DFT (r2SCAN) predicts that the (101) surface of YWC2 (space group Pnma) has a work function of 2.70 eV.